Computed values

formula & space group & theory & result \\
\hline
Zn₃CoO₄ & P3m1, no. 156 & r2SCAN & total magnetic moment per atom 0.00 μB/atom \\
Cs₂KTaS₄ & I-42m, no. 121 & PBE & formation energy per atom -1.27 eV atom⁻¹ \\